DFT results

We ran r2SCAN on AcCl3 (actinium trichloride) (P63/m) and found that its r2SCAN-calculated gap in the absence of spin-orbit effects is 5.61 eV.
We ran r2SCAN on HfInCuTe3 (Cmcm) and found that its r2SCAN-calculated gap in the absence of spin-orbit effects is 0.17 eV.
We ran r2SCAN on Ac2SiBr2 (P-3m1) and found that its r2SCAN-calculated gap in the absence of spin-orbit effects is 0.65 eV.
When ThTl4Te4 (C2/m) is calculated with r2SCAN, the r2SCAN-calculated gap in the absence of spin-orbit effects is 1.43 eV.